Computed values

According to r2SCAN, harmonic, orthorhombic La17ScZn17GeSi18 in Pmm2 (element: Sc) has a r2SCAN frequency of the lowest optical mode at Γ (negative values denote imaginary frequencies) of 62 1/cm, a r2SCAN frequency of the highest-lying Γ phonon before the LO-TO correction of 355 1/cm, a minimum r2SCAN phonon frequency at cell-doubling zone-boundary points (negative if imaginary) of 40 1/cm, a r2SCAN imaginary soft-mode frequency (most negative value, 0 if none) of 0 1/cm, a maximum phonon frequency (r2SCAN) of 356 1/cm and a first moment of the normalized r2SCAN phonon density of states of 167 1/cm. At the the study of a defect (r2SCAN+rVV10, against HSE06's band edges, with one trapped carrier's self-interaction removed) level, Li on Mg's site in AgMgSeI in Pca21 shows a defect formation energy at mid-gap under the most favorable growth conditions of 0.47 eV. According to G0W0@r2SCAN, monoclinic HgF2·H2O in P2_1 has a calculated Eg^QP (G₀W₀) of 4.78 eV. At the DFT-r2SCAN level, triclinic Ir6Pt2B8IBr2 in P-1 shows an atomic volume of 19.4 Å3/atom.